* AlB2P2As [#119]: WC transverse sound velocity v_t of the polycrystalline aggregate 5.078 km/s, Debye temperature from elastic constants 677.7 K